Computed values

polar Pca2₁ phase of HfO$_{2}$ with 6.25 cat.% Sr and 12.5 cat.% Nb, stress-free, single Hf$_{26}$Nb$_{4}$Sr$_{2}$O$_{64}$ special quasirandom structure, collective polarization reversal through the Pbcm intermediate with oxygen crossing the cation planes / GGA-PBEsol (remark: not checked against measurements) / switching barrier E$_{b}$ 147.6 meV per formula unit / reaction energy of polarization switching, E$_{final}$ − E$_{initial}$, without dopant rearrangement 0.1 meV per formula unit / spontaneous polarization P$_{s}$ (half the switched charge along c) 71.8 μC cm⁻²
polar orthorhombic (Pca21) HfO2 with Sc on 12.5% of the cation sites and compensating vacancies on 3.12% of the O sites, (001) film at -2% biaxial strain, one quasi-random Hf28Sc4O62 cell, lowest unconstrained path found for polarization reversal in 32 formula units / HSE06 on r2SCAN+rVV10 geometries (remark: not checked against measurements; the path passes a structure below both polar states) / switching barrier E$_{b}$ 26.3 meV per formula unit
Hf$_{0.5}$Zr$_{0.5}$O$_{2}$ (polar orthorhombic Pca2₁) doped with Zn on 3.12% of the cation sublattice and charge-balanced by vacancies on 1.56% of O sites, (111) film, equibiaxial strain 0%, one SQS realization (Zr$_{16}$Hf$_{15}$ZnO$_{63}$), lowest unconstrained path found for polarization switching in 32 f.u. / r2SCAN meta-GGA (remark: not checked against measurements) / switching barrier E$_{b}$ 39.2 meV per formula unit
polar orthorhombic (Pca21) ZrO$_{2}$ with Sn on 6.25% of the cation sites, ε = 0% (biaxial), (001) film, Zr$_{30}$Sn$_{2}$O$_{64}$ SQS supercell, uniform P reversal, spacer and polar layers trading places / r2SCAN+rVV10 (remark: not checked against measurements) / switching barrier E$_{b}$ 39.2 meV per formula unit / reaction energy of polarization switching, E$_{final}$ − E$_{initial}$, without dopant rearrangement 0.0 meV per formula unit / spontaneous polarization P$_{s}$ (half the switched charge along c) 51.5 μC cm⁻²
polar orthorhombic (Pca21) ZrO2 with Lu on 6.25% of the cation sites and compensating vacancies on 1.56% of the O sites, (111) film at 0% biaxial strain, one quasi-random Zr30Lu2O63 cell, uniform polarization reversal with oxygen crossing the cation planes, through Pbcm / r2SCAN meta-GGA (remark: not checked against measurements) / switching barrier E$_{b}$ 149.3 meV per formula unit / reaction energy of polarization switching, E$_{final}$ − E$_{initial}$, without dopant rearrangement 2.0 meV per formula unit / spontaneous polarization P$_{s}$ (half the switched charge along c) 67.5 μC cm⁻²
wurtzite GaN with 25% Be and 25% Zr on the cation sublattice, stress-free, one Ga$_{24}$Be$_{12}$Zr$_{12}$N$_{48}$ SQS, homogeneous ferroelectric reversal along the path through the layered-hexagonal nonpolar reference / DFT-LDA (remark: not checked against measurements) / switching barrier E$_{b}$ 209.5 meV per formula unit / reaction energy of polarization switching, E$_{final}$ − E$_{initial}$, without dopant rearrangement 17.2 meV per formula unit / spontaneous polarization P$_{s}$ (half the switched charge along c) 107.6 μC cm⁻²
wurtzite AlN with 16.7% Ca and 16.7% Ti on the cation sublattice, (0001) film, equibiaxial strain 0%, one SQS realization (Al$_{32}$Ca$_{8}$Ti$_{8}$N$_{48}$), lowest unconstrained path found for polarization switching in 48 f.u. / HSE06 on r2SCAN+rVV10 geometries (remark: not checked against measurements) / switching barrier E$_{b}$ 48.7 meV per formula unit
polar Pca2₁ phase of ZrO$_{2}$ with 3.12 cat.% Ga and 3.12 cat.% V, stress-free, single Zr$_{30}$GaVO$_{64}$ special quasirandom structure, collective polarization reversal through the Pbcm intermediate with oxygen crossing the cation planes / r2SCAN meta-GGA (remark: not checked against measurements) / switching barrier E$_{b}$ 141.1 meV per formula unit / reaction energy of polarization switching, E$_{final}$ − E$_{initial}$, without dopant rearrangement -0.9 meV per formula unit / spontaneous polarization P$_{s}$ (half the switched charge along c) 76.3 μC cm⁻²
wurtzite GaN with Li on 12.5% of the cation sites and Ta on 12.5% of the cation sites, stress-free, one quasi-random Ga36Li6Ta6N48 cell, lowest unconstrained path found for polarization reversal in 48 formula units / HSE06 on r2SCAN+rVV10 geometries (remark: not checked against measurements) / switching barrier E$_{b}$ 57.5 meV per formula unit
wurtzite AlN with 16.7% Ca and 16.7% Si on the cation sublattice, (0001) layer under equibiaxial strain of +3%, one Al$_{32}$Ca$_{8}$Si$_{8}$N$_{48}$ special quasi-random cell, domain-wall-free polarity inversion through the h-BN-like layered structure / r2SCAN meta-GGA (remark: not checked against measurements) / switching barrier E$_{b}$ 320.2 meV per formula unit / reaction energy of polarization switching, E$_{final}$ − E$_{initial}$, without dopant rearrangement -4.1 meV per formula unit / spontaneous polarization P$_{s}$ (half the switched charge along c) 114.6 μC cm⁻²
polar orthorhombic (Pca21) HfO2 with Mg on 6.25% of the cation sites and compensating vacancies on 3.12% of the O sites, (111) film at +2% biaxial strain, one quasi-random Hf30Mg2O62 cell, uniform polarization reversal with the polar and spacer layers swapping roles / HSE06 on r2SCAN+rVV10 geometries (remark: not checked against measurements; may be too low, as this method's own top may lie elsewhere; another path to the same state is lower) / switching barrier E$_{b}$ 55.2 meV per formula unit
wurtzite Al$_{0.67}$Sc$_{0.33}$N with substitutional Hf (2.08% of cations) and substitutional C (2.08% of anions), stress-free, one Al$_{31}$Sc$_{16}$HfCN$_{47}$ SQS, homogeneous ferroelectric reversal along the path through the layered-hexagonal nonpolar reference / HSE06 on r2SCAN+rVV10 geometries (remark: not checked against measurements) / switching barrier E$_{b}$ 78.2 meV per formula unit